DFT results

[r2SCAN] triclinic Hf3SnO8(1-11) [P1, triclinic]: surface formation energy = 1.38 J/m2
[r2SCAN] orthorhombic CaMg4Ir(001) [Pmma, orthorhombic]: surface formation energy = 0.80 J/m2